Calculated properties

At the r2SCAN molecular dynamics level, one impact of a neutral 25 eV Ar atom on hydroxylated monoclinic HfO2(-111), with 2.3 terminal OH and 2.3 bridging OH per nm², after adding 6.1 HF per nm² (θ$_i$ = 0°, aimed at a spot 0.1 Å from the highest-lying Hf atom, trajectory line 1.56 Å from H lying 0.9 Å above the top and 1.62 Å from H lying 0.8 Å above the top, T = 0 K, evaluated at the force maximum on the projectile) (remark: one trajectory, not a mean) shows a force on the projectile of 26.7 eV/Å, a distance from the projectile to the nearest F atom of 1.59 Å and a depth of the projectile (below the host's highest atom, negative above it) of -1.19 Å. According to r2SCAN molecular dynamics, one impact of a neutral 15 eV Ar atom on pristine MgO(100) (incident along the normal, aimed at a point 0.1 Å from the highest Mg atom, on a line that passes 0.10 Å from Mg at the top and 0.09 Å from O 2.1 Å below the top, slab at 0 K, at the moment of the greatest force on the projectile) (remark: one trajectory, not a mean) has a force on the projectile of 27.1 eV/Å, a distance from the projectile to the nearest Mg atom of 1.63 Å and a depth of the projectile (below the host's highest atom, negative above it) of -1.37 Å. According to r2SCAN molecular dynamics, one impact of a neutral 25 eV Ar atom on initially bare Ru(0001) after adding 15.9 O per nm² (normal incidence aimed 0.79 Å from O and 0.77 Å from Ru, the first 1.2 Å above the top and the second at the top, slab at 0 K, at F$_{max}$ on the projectile) (remark: one trajectory, not a mean) has a force on the projectile of 22.7 eV/Å, a distance from the projectile to the nearest Ru atom of 1.85 Å, a depth of the projectile (below the host's highest atom, negative above it) of -1.68 Å and a kinetic energy of the projectile of 0.69 eV.